First-principles data

Within r²SCAN + a Boltzmann size-effect model, CaAu2 [Imma] (averaged over orientations, single crystal with fully diffuse surfaces) (remark: not checked against measurements; its bulk resistivity comes from a calculation that missed its lab check) is found to have a square-wire resistivity at 295 K (5 nm wide) of 47.2 μΩ cm, a square-wire resistivity at 295 K (10 nm wide) of 30.0 μΩ cm, a square-wire resistivity at 295 K (20 nm wide) of 21.3 μΩ cm and a square-wire resistivity at 295 K (50 nm wide) of 16.2 μΩ cm. Within BEEF-vdW on rev-vdW-DF2 geometries, an ordered monolayer of the carboxylic acid C19H38O2 (R-COOH → RCOO* + H*, R = octadecyl, H* on a surface anion) on bare tetragonal SrTiO3(001), SrO-ended (4.95 molecules per nm², 3 per cell) (remark: not checked against measurements) is found to have a reaction energy per molecule (from the uncoated surface and the gas, negative if favourable) of -2.97 eV. Ge(110), with one H on each top Ge atom, after replacing 8.8 H per nm² by Br (1.36 nm² cell) was studied in r²SCAN+rVV10 (remark: a rebuilt layer, which a real surface needn't reach), where its mean Bader charge before the modification (surface Ge bonded to 1 Br of the added atoms) equals 0.23 e, its mean Bader charge after the modification (surface Ge bonded to 1 Br of the added atoms) equals 0.41 e, its mean length of the intact back bonds to Ge before the modification (surface Ge bonded to 1 Br of the added atoms) equals 2.436 Å and its mean length of the intact back bonds to Ge after the modification (surface Ge bonded to 1 Br of the added atoms) equals 2.442 Å. Within r²SCAN on PBEsol geometries, randomly located silicon vacancy defects (V_Si) in CoSi [P2_13] (6.2 per 100 lattice sites, or 12% of the Si sites, begun with parallel moments) (remark: not fully relaxed; this functional tends to overestimate metals' moments) is found to have a density of states at the Fermi level of 0.27 states/(eV atom).